formula	symmetry	functional	result
LaCoC$_{2}$	No. 38	r2SCAN	mean atoms-in-molecules (AIM) charge on La 1.68 e; mean atoms-in-molecules (AIM) charge on Co 0.15 e; mean atoms-in-molecules (AIM) charge on C -0.92 e
Sr$_{3}$CaNi	No. 11	r2SCAN	mean atoms-in-molecules (AIM) charge on Sr 0.74 e; mean atoms-in-molecules (AIM) charge on Ca -0.80 e; mean atoms-in-molecules (AIM) charge on Ni -1.42 e